Simulation summary

* bixbyite indium oxide in Ia3̄, No. 206, Cd substituting for In, charge +1, spin 1, on the In site with 6 O at a mean 2.19 Å, about C2 symmetry, nucleus: In with 6 O at 2.15 to 2.27 Å, 2.27 Å from the atom with the most spin, mean of 2 alike: r²SCAN on HSE06 geometries (remark: a lower, rearranged state exists; the isotropic part lacks core polarization) indium-115 isotropic HFC constant -40.8 MHz, anisotropic ¹¹⁵In hyperfine interaction constant b (A∥ = a + 2b) -0.66 MHz